Computed values

When an O atom (neighbours Zn at 1.92 Å (which has 3 O), In at 2.12 Å (5 O), In at 2.22 Å (5 O), In at 2.33 Å (6 O); 2.38 Å from the defect) at an O vacancy holding two H (charge +1; as two H on metals; the missing O was bonded to 2 In and 2 Zn; nearest metals In at 2.0 Å, In at 2.2 Å, Zn at 2.2 Å, Zn at 2.3 Å and Ga at 3.4 Å) in low-density a-InGaZnO4 model with ρ = 5.24 g·cm⁻³ is calculated with HSE06 on r2SCAN geometries (remark: a learned potential made the glass; this form is never the stable one in HSE06), the net s spin on the atom (in its PAW sphere) is 0.005 electrons and the net p spin on the atom (in its PAW sphere) is 0.128 electrons.